V2WTaS8 [Pmm2] (+2.4% biaxial strain parallel to (010), zero out-of-plane strain) was studied in r2SCAN+D3(BJ), where its mean nearest-neighbor separation equals 2.408 Å, its smallest first-neighbour distance of vanadium equals 2.382 Å and its longest V bond length in the first coordination shell equals 2.431 Å.

VMgO3 [Cmcm] (+1.6% biaxial strain parallel to (100), zero out-of-plane strain) was studied in HSE06, where its mean nearest-neighbor separation equals 1.833 Å, its smallest first-neighbour distance of vanadium equals 1.639 Å and its longest V bond length in the first coordination shell equals 1.639 Å.

Within r²SCAN, Zn4MgS4Se [R3m] (+3% biaxial strain parallel to (0001), zero out-of-plane strain) is found to have a mean nearest-neighbor separation of 2.394 Å, a smallest first-neighbour distance of zinc of 2.362 Å and a longest Zn bond length in the first coordination shell of 2.479 Å.

Within r²SCAN, YTi2N3 [P-3m1] (on the lattice of YZr2N3) is found to have a mean nearest-neighbor separation of 2.308 Å and an average of the 6 shortest interatomic distances from the Ti site of 2.279 Å.

ordered Hf0.5Zr0.5Rh3 [P4/mmm] (keeping the HfNbRh6 lattice) was studied in r²SCAN, where its mean nearest-neighbor separation equals 2.742 Å and its average of the 12 shortest interatomic distances from the Zr site equals 2.756 Å.

SnAlAgS4 [I-4] (+1.6% biaxial strain parallel to (001), zero out-of-plane strain) was studied in r²SCAN, where its mean nearest-neighbor separation equals 2.334 Å, its smallest first-neighbour distance of tin equals 2.424 Å and its longest Sn bond length in the first coordination shell equals 2.424 Å.

ordered In0.25Ga0.75P [Amm2] (keeping the InGa3As4 lattice) was studied in r²SCAN, where its mean nearest-neighbor separation equals 2.471 Å and its average of the 4 shortest interatomic distances from the P site equals 2.504 Å.

lanthanum disilicide [I41/amd] (keeping the YSi2 lattice) was studied in PBEsol, where its mean nearest-neighbor separation equals 2.552 Å and its average of the 12 shortest interatomic distances from the La site equals 3.061 Å.

Sr4N2HI [R-3m] (keeping the Ba4N2HI lattice) was studied in r²SCAN, where its mean nearest-neighbor separation equals 2.907 Å and its average first-shell bond length around the Sr site equals 2.883 Å.

HfSH2 [R3m] (keeping the HfSeH2 lattice) was studied in HSE06, where its mean nearest-neighbor separation equals 2.158 Å and its average of the 14 shortest interatomic distances from the S site equals 2.867 Å.

Zn2SrF6 [P-31m] (uniaxially strained by +2% along [1-100], zero transverse strain) was studied in r²SCAN, where its mean nearest-neighbor separation equals 2.081 Å, its smallest first-neighbour distance of fluorine equals 2.032 Å and its longest F bond length in the first coordination shell equals 2.043 Å.

InMnNO [Pmc21] (keeping the MgInNO lattice) was studied in r²SCAN, where its mean nearest-neighbor separation equals 2.056 Å and its average of the 4 shortest interatomic distances from the Mn site equals 2.052 Å.

Within HSE06, Ca2PF [Pmmn] (+3% biaxial strain parallel to (001), zero out-of-plane strain) is found to have a mean nearest-neighbor separation of 2.653 Å, a smallest first-neighbour distance of fluorine of 2.364 Å and a longest F bond length in the first coordination shell of 2.495 Å.

Within r²SCAN, AgNi2Ru [R-3m] (keeping the CoNi2Ag lattice) is found to have a mean nearest-neighbor separation of 2.528 Å and an average of the 12 shortest interatomic distances from the Ru site of 2.550 Å.

ZnMg2O3 [I4/mmm] (uniaxially strained by +1.6% along [001], zero transverse strain) was studied in r²SCAN, where its mean nearest-neighbor separation equals 2.114 Å, its smallest first-neighbour distance of oxygen equals 2.114 Å and its longest O bond length in the first coordination shell equals 2.166 Å.

Within r²SCAN, Ni3Hf [Pm-3m] (keeping the HfIr3 lattice) is found to have a mean nearest-neighbor separation of 2.787 Å and an average of the 12 shortest interatomic distances from the Ni site of 2.787 Å.